DFT results

HSE gives GaBN<sub>2</sub> (P3m1, no. 156) a theoretical bandgap of 4.75 eV.

HSE06@PBE predicts that Cs<sub>2</sub>SeBr<sub>6</sub> (Fm-3m, no. 225) (+1.2% uniaxial strain along [111]) has a theoretical bandgap of 2.52 eV.

r²SCAN gives Y<sub>2</sub>Zn<sub>2</sub>MnO<sub>7</sub> (P-42<sub>1</sub>m, no. 113) a magnetic moment of 0.25 μ_B/atom.

r²SCAN gives ordered Mg<sub>0.5</sub>Zn<sub>0.5</sub>O (R-3m, no. 166) (+2.4% uniaxial strain along [0001], other dimensions held) a hole conductivity effective mass (directional harmonic mean) of 1.103 m_0.